Compound, System, Theory, Remark, Result
the gas-phase oxidative addition RhCl3 + HF → RhHCl3F, -, ωB97X-D3(BJ), "a species has a lower, rearranged form", F–H distance in the product (broken bond) 2.45 Å; Mayer bond order of the broken F-H bond in the product 0.00; Rh-F distance in the product (new bond) 1.85 Å; BO_Mayer(Rh–F) of the new bond in the product 0.77; Rh-H distance in the product (new bond) 1.48 Å; BO_Mayer(Rh–H) of the new bond in the product 0.93
the transition state of the gas-phase oxidative addition Ru(cymene) + HF → RuH(cymene)F, triplet path; cymene: p-cymene, ωB97X-D3(BJ), -, length of the F-H bond being cleaved 1.32 Å; F–H Mayer BO (bond being broken) 0.32; length of the forming Ru–F bond 2.15 Å; BO_Mayer(Ru–F) of the forming bond 0.39; length of the forming Ru–H bond 1.63 Å; BO_Mayer(Ru–H) of the forming bond 0.60